| formula | space group | functional | result |
|---|---|---|---|
| trigonal MnBr2 | P-3m1 | r2SCAN+U+rVV10 | energy separation to the next valence band of the same spin 0.00 eV |
| orthorhombic LaTiN2 | Pmmn | r2SCAN | Im ε_inter at ħω = 0.5 eV 28; Im ε_inter at ħω = 0.75 eV 15; Im ε_inter at ħω = 1 eV 12; Im ε_inter at ħω = 1.25 eV 12; Im ε_inter at ħω = 1.5 eV 10; Im ε_inter at ħω = 2 eV 5.2 |
| monoclinic Cs2UB2O7 | C2/c | r2SCAN | E_hull 0.0 meV/atom; atomization energy per atom 6.05 eV per atom; theoretical density 5.03 g/cm^3; SOC-corrected formation energy -2.808 eV per atom |
| triclinic RbKSnSe3 | P-1 | r2SCAN+rVV10 | electron effective mass 0.47 m_0 |
| monoclinic La8In2Bi | C2/m | r2SCAN | ε_1 at 633 nm -9.3; imaginary dielectric function ε_2(633 nm) 22 |
| orthorhombic ordered Hf0.5Zr0.5Si2 | Amm2 | r2SCAN | number of 5d electrons per hafnium atom in filled states 3.4; centre of gravity of the occupied Hf 5d states with respect to the Fermi energy -3.45 eV; number of 4d electrons per zirconium atom in filled states 3.4; centre of gravity of the occupied Zr 4d states with respect to the Fermi energy -3.16 eV; number of 3p electrons per silicon atom in filled states 2.8; centre of gravity of the occupied Si 3p states with respect to the Fermi energy -4.26 eV |
| tetragonal ScMg4Pt15 | P4/mmm | r2SCAN | number of 3d electrons per scandium atom in filled states 1.9; centre of gravity of the occupied Sc 3d states with respect to the Fermi energy -3.10 eV; number of 5d electrons per platinum atom in filled states 9.0; centre of gravity of the occupied Pt 5d states with respect to the Fermi energy -3.33 eV |
| LiNb2Po4OCl10 | P1 | r2SCAN+rVV10 | enthalpy of formation -1.35 eV per atom |
| monoclinic CaMgTi2O6 | C2/c | r2SCAN | conduction-band effective mass at 7° from the c axis 8.7 m_0; electron effective mass m* along a direction tilted 7° from the reciprocal axis a* 24 m_0; effective electron mass in the b direction 27 m_0 |
| cubic Fr2KYI6 | Fm-3m | r2SCAN+rVV10 | E_hull 31 meV/atom; theoretical density 4.51 g/cm^3; SOC-corrected formation energy -1.672 eV per atom |
| Tl3Ni2PaO6 | C2/m | r2SCAN+U | number of 6d electrons per protactinium atom in filled states 1.7; occupied Pa 6d band center relative to the valence band maximum -3.96 eV; number of 5f electrons per protactinium atom in filled states 1.6; occupied Pa 5f band center relative to the valence band maximum -2.02 eV; number of 2p electrons per oxygen atom in filled states 4.9; occupied O 2p band center relative to the valence band maximum -2.46 eV |
| rhombohedral Fr2LiPd3F12 | R-3m | r2SCAN | average Fr Bader charge 0.96 e; average Li Bader charge 0.93 e; average Pd Bader charge 1.62 e; average F Bader charge -0.64 e |
| orthorhombic Hf2CuN | Cmcm | r2SCAN | number of 5d electrons per hafnium atom in filled states 2.8; centre of gravity of the occupied Hf 5d states with respect to the Fermi energy -2.92 eV; number of 3d electrons per copper atom in filled states 9.6; centre of gravity of the occupied Cu 3d states with respect to the Fermi energy -3.39 eV; number of 2p electrons per nitrogen atom in filled states 4.0; centre of gravity of the occupied N 2p states with respect to the Fermi energy -5.64 eV |
| monoclinic KGdSiSe4 | P21 | r2SCAN+rVV10 | number of 4p electrons per selenium atom in filled states 4.7; occupied Se 4p band center relative to the valence band maximum -1.87 eV |
| tetragonal La2ScNi3Ge4 | P-4m2 | r2SCAN | ρλ along the worst axis 73.4 ×10⁻¹⁶ Ω m² |
| triclinic NpB12H12 | P1 | r2SCAN | onset of opposite-spin states below the top of the valence band 5.16 eV; opposite-spin conduction band edge above the CBM 0.17 eV |
| MnCuZnGa | Pmmm | r2SCAN | 11 component of the elastic stiffness tensor in Voigt notation 160 GPa; 12 component of the elastic stiffness tensor in Voigt notation 76.4 GPa; 13 component of the elastic stiffness tensor in Voigt notation 81.2 GPa; 22 component of the elastic stiffness tensor in Voigt notation 182 GPa; 23 component of the elastic stiffness tensor in Voigt notation 79.2 GPa; 33 component of the elastic stiffness tensor in Voigt notation 174 GPa |
| tetragonal RaPb2BrF5 | P4/nmm | r2SCAN | NN Pb–F separation 2.32 Å; NN Ra–F separation 2.85 Å; NN Pb–Br separation 3.46 Å |
| FeAl(BO3)2 | R-3 | r2SCAN with spin–orbit coupling | magnetic anisotropy energy density 0.098 MJ/m³; MCA energy 0.052 meV per magnetic atom |
| monoclinic RbCu2I2Br | P21/m | r2SCAN+rVV10 | enthalpy of formation -0.77 eV per atom |
| hexagonal Sc3PtIn3Sn2 | P-62m | r2SCAN | volume-specific absorption cross-section σ_abs/V of a small sphere in H₂O (400–700 nm) 10 μm²/μm³; volume-specific absorption cross-section σ_abs/V of a small sphere in H₂O (700–1350 nm) 3.8 μm²/μm³ |
| monoclinic La6RuAu2O | P21/c | r2SCAN | density of states at the Fermi level with spin-orbit coupling 0.76 per eV per atom |
| rhombohedral CsPbSeF | R-3m | r2SCAN+rVV10 | average atomic basin volume of cesium from Bader analysis 36.1 Å^3; average atomic basin volume of lead from Bader analysis 28.1 Å^3; average atomic basin volume of selenium from Bader analysis 38.7 Å^3; average atomic basin volume of fluorine from Bader analysis 17.3 Å^3 |
| Ni6RhPt3 | P21/m | r2SCAN | Drude plasma frequency 4.60 eV; r.m.s. Fermi speed 3.13 ×10⁵ m/s; resistivity–mean free path product (ρλ) 10.5 ×10⁻¹⁶ Ω m²; minimum unscreened plasma frequency 4.53 eV; maximum plasma frequency 4.72 eV; resistivity × MFP along the best axis 10.1 ×10⁻¹⁶ Ω m² |